Simulation summary

[HSE06] c-indium oxide, complex formed by an In vacancy and an O vacancy (V_In–V_O), charge 0, spin 1/2, on the In site with 6 O at a mean 2.19 Å, about C1 symmetry, nucleus: In with 6 O at 2.05 to 2.28 Å, 2.28 Å from the atom with the most spin (remark: this charge is never the stable one; the isotropic part lacks core polarization): smallest-magnitude principal value of the ¹¹⁵In hyperfine tensor = -51.3 MHz, indium-115 hyperfine tensor eigenvalue with the second-largest absolute value = -52.5 MHz, largest-magnitude principal value of the ¹¹⁵In hyperfine tensor = -58.2 MHz
[HSE06] monoclinic IGZO (P2/m, No. 10), complex formed by N replacing O and Zn on the Ga site (N_O–Zn_Ga), Ga and Zn ordered in rows, charge +3, spin 1/2, on the O site with 1 Ga and 3 In at a mean 2.15 Å, about C1 symmetry, nucleus: In with 5 O at 2.05 to 2.27 Å and 1 N at 2.28 Å, 2.28 Å from the atom with the most spin (remark: the isotropic part lacks core polarization): smallest-magnitude principal value of the ¹¹⁵In hyperfine tensor = 46.2 MHz, indium-115 hyperfine tensor eigenvalue with the second-largest absolute value = 47.6 MHz, largest-magnitude principal value of the ¹¹⁵In hyperfine tensor = 74.4 MHz